First-principles data

r2SCAN+rVV10 gives KSnSb in P6₃mc, hexagonal a G of 16 GPa and a Young's modulus of 40 GPa.

r²SCAN gives TaPd₂ in Immm, orthorhombic a ρ of 14.03 g/cm3, an energy relative to the most stable decomposition products of -11 meV atom⁻¹, an E_coh per atom of 5.84 eV per atom and a density of states at the Fermi energy of 0.57 per eV per atom.

r2SCAN+rVV10 predicts that KLuZnTe₃ in Cmcm, orthorhombic has a heat of formation of -1.22 eV per atom.

r²SCAN gives GdMnB4 in Pbam a ρ of 7.18 g/cm3, an energy relative to the most stable decomposition products of -36 meV atom⁻¹, an E_coh per atom of 5.95 eV per atom and a density of states at the Fermi energy of 0.21 per eV per atom.

OFR2 gives VPt₅ in Cmmm, orthorhombic a V/N of 14.7 A^3/atom.

HSEsol predicts that MgZrMo₃O₁₂ in Pna2₁, orthorhombic has a theoretical minimum direct energy gap of 5.09 eV, a ρ of 3.28 g/cm3 and an energy relative to the most stable decomposition products of -10 meV atom⁻¹.

RPBE gives the (10-12) surface of Nd2CuIn3 in P3m1 a COOH adsorption energy using the revised PBE functional of Hammer, Hansen and Nørskov of -1.62 eV, a HCOO adsorption energy using the revised PBE functional of Hammer, Hansen and Nørskov of -2.83 eV and an E_ads(COOH) − E_ads(HCOO) (RPBE) of 1.216 eV.

r²SCAN gives the (30-31) surface of SrPt3Al2 in P6/mmm a surface energy of 1.45 J m-2.

GGA-PBEsol predicts that Sc6Ru7Al16 in Fm-3m has a magnetic moment of 0.00 μB/atom.

RPBE gives HgZnSn₂Sb₄(100) surface in I4̄, tetragonal an ionization energy of 4.62 eV.

DD-RSH-CAM with spin-orbit coupling gives CsV₃O₈ in P2₁/m, monoclinic a theoretical energy by which the lowest direct gap exceeds the band gap with the DD-RSH-CAM functional of 0.15 eV.

HSE06+D3 predicts that SrSnO₂ in Pmmn, orthorhombic has a V/N of 19.9 A^3/atom.